When Cs₃CuMgSF₄ in P2₁/m is calculated with DFT (r2SCAN), the density is 3.67 g/cm³, the energy above competing phases is 75 meV/atom and the cohesive energy is 3.95 eV/atom.
We ran r2SCAN+rVV10 on GdSb₁₂As₁₁Te₃₆ in Cm and found that its density is 6.17 g/cm³, its energy above competing phases is 27 meV/atom and its cohesive energy is 2.81 eV/atom.
When SrTi4(AsO4)6 in R-3 is calculated with DFT (r2SCAN), the density is 3.75 g/cm³, the energy above competing phases is -9 meV/atom and the cohesive energy is 5.19 eV/atom.
When Yb₂NiZnSn₂ in Pmc2₁ is calculated with DFT (r2SCAN), the density is 9.16 g/cm³, the energy above competing phases is 19 meV/atom, the cohesive energy is 3.36 eV/atom and the states at Fermi level is 0.81 per eV per atom.
We ran DFT (r2SCAN) on HfTi₃PtB₇ in P3̄m1 and found that its density is 8.38 g/cm³, its energy above competing phases is 77 meV/atom, its cohesive energy is 6.83 eV/atom and its states at Fermi level is 0.13 per eV per atom.
When BaZrN₂ in P4/nmm is calculated with r2SCAN+rVV10, the density is 5.88 g/cm³, the energy above competing phases is -135 meV/atom and the cohesive energy is 6.03 eV/atom.
We ran r2SCANh on Pt₃₅GeS₃₆ in Pmm2 and found that its density is 9.97 g/cm³.
We ran DFT (PBEsol) on Ta₅C₃N₃ in C2/m and found that its density is 13.05 g/cm³, its energy above competing phases is 121 meV/atom and its states at Fermi level is 0.28 per eV per atom.
We ran r2SCAN+U on Mg₁₂Ni₂₃VO₃₆ in Cm and found that its density is 5.68 g/cm³ and its energy above competing phases is 19 meV/atom.
When Cs4Bi2S in C2/m is calculated with r2SCAN+rVV10, the density is 5.31 g/cm³, the energy above competing phases is 78 meV/atom, the cohesive energy is 2.39 eV/atom and the states at Fermi level is 0.10 per eV per atom.
We ran DFT (r2SCAN) on Rb₃VSe₄ in I4̄3m and found that its density is 3.69 g/cm³, its energy above competing phases is 63 meV/atom and its cohesive energy is 3.35 eV/atom.
When Ca₃Ag₂Ga₉ in Immm is calculated with DFT (r2SCAN), the density is 5.94 g/cm³, the energy above competing phases is 1 meV/atom, the cohesive energy is 3.11 eV/atom and the states at Fermi level is 0.17 per eV per atom.
We ran DFT (r2SCAN) on MgCoSnO₄ in Imma and found that its density is 5.48 g/cm³, its energy above competing phases is 36 meV/atom and its cohesive energy is 4.97 eV/atom.
We ran r2SCAN+rVV10 on KLa₂PTe₂ in P3̄m1 and found that its density is 4.88 g/cm³, its energy above competing phases is 36 meV/atom and its cohesive energy is 4.72 eV/atom.
We ran DFT (r2SCAN) on Li₂La₈Si₆O₂₄(O₂) in P3̄ and found that its density is 5.04 g/cm³, its energy above competing phases is 13 meV/atom and its cohesive energy is 6.60 eV/atom.
When Na2Si2O5 in Pbcm is calculated with DFT (r2SCAN), the density is 2.38 g/cm³, the energy above competing phases is 14 meV/atom and the cohesive energy is 5.57 eV/atom. Measurements on Na2Si2O5 (amorphous) find a density of 2.486 g/cm³.
We ran DFT (r2SCAN) on HfIr in Cmcm and found that its density is 17.40 g/cm³, its energy above competing phases is 58 meV/atom, its cohesive energy is 7.78 eV/atom and its states at Fermi level is 0.50 per eV per atom.
When CaSb₆O₄(PO₄)₄ in P1̄ is calculated with DFT (r2SCAN), the density is 4.71 g/cm³, the energy above competing phases is 14 meV/atom and the cohesive energy is 4.86 eV/atom.
When MoB₂O₆ in Pmn2₁ is calculated with r2SCAN+U+rVV10, the density is 3.46 g/cm³ and the energy above competing phases is 43 meV/atom.
We ran r2SCAN+rVV10 on K4MgCl6 in R-3c and found that its density is 2.19 g/cm³, its energy above competing phases is -6 meV/atom and its cohesive energy is 3.51 eV/atom.
We ran DFT (r2SCAN) on Hf₂Co₁₇ in R3̄m and found that its density is 9.96 g/cm³, its cohesive energy is 4.95 eV/atom and its states at Fermi level is 0.68 per eV per atom.
We ran DFT (r2SCAN) on MnRuTe4 in P2/m and found that its density is 7.31 g/cm³, its energy above competing phases is 77 meV/atom, its cohesive energy is 3.43 eV/atom and its states at Fermi level is 0.30 per eV per atom.
We ran DFT (r2SCAN) on Ba8SnO6 in I4/mmm and found that its density is 5.63 g/cm³, its energy above competing phases is 49 meV/atom and its cohesive energy is 4.77 eV/atom.
We ran r2SCAN+U+rVV10 on CuTaO₃ in C2/m and found that its density is 7.08 g/cm³ and its energy above competing phases is 55 meV/atom.